DFT results

| compound | symmetry | system | theory | remark | result | measured |
|---|---|---|---|---|---|---|
| ordered Si<sub>0.125</sub>Ge<sub>0.875</sub> | P-4m2 | +3% uniaxial strain along [001] | MGGAC | - | calculated energy gap 1.00 eV | - |
| Sr<sub>2</sub>HfSe<sub>4</sub> | P2<sub>1</sub>/m | - | r²SCAN | - | volume 30.9 Å^3/atom | - |
| ordered W<sub>0.25</sub>Mo<sub>0.75</sub> | P2/m | +1.5% uniaxial strain along [001] | WC | - | density of states within about 0.2 eV of the Fermi energy 0.601 states/eV per atom; Fermi velocity averaged over the Fermi surface 6.931 10⁵ m/s | - |
| Sr<sub>12</sub>Si<sub>3</sub>GeO<sub>4</sub> | Pm | +1.5% uniaxial strain along [001] | r²SCAN | - | volume 26.0 Å^3/atom | - |
| HfZrTi<sub>2</sub>Te<sub>8</sub> | P2/m | -1.5% uniaxial strain along [100] | r2SCAN+D3(BJ) | - | density of states within about 0.4 eV of the Fermi energy 0.375 states/eV per atom; strain energy 1.681 meV atom⁻¹; σ<sub>uniaxial</sub> (tensile > 0) -1.265 GPa | - |
| Ga2O3 | Pnma | +2.25% uniaxial strain along [100] | HSE06+D3(BJ) | - | calculated energy gap 3.27 eV | unstrained Ga2O3 (C2/m): band gap 4.9 eV (direct) |
| Ge<sub>3</sub>Sn<sub>4</sub> | P-3m1 | - | GGA-PBEsol | - | E<sub>form</sub> 0.11 eV atom⁻¹ | - |
| FePdPtAu5 | Pmm2 | - | HISS | not the ground state | density of states within about 0.2 eV of the Fermi energy 0.216 states/eV per atom; spin polarisation of the electronic states near the Fermi level 7.81 %; maximum local spin moment 3.722 Bohr magnetons | - |